First-principles data

Crystal	Space group	Case	Functional	Unit-cell parameter a [Å]	c lattice constant [Å]	Mean dopant–neighbour distance over the 4 closest atoms [Å]	per-atom volume change ΔV/V_0 [%]
tetragonal hafnium germanate	I41/amd, No. 141	point defect Si_{Ge}, 1 in every 8 substituted	r²SCAN	6.660	6.223	1.633	-0.895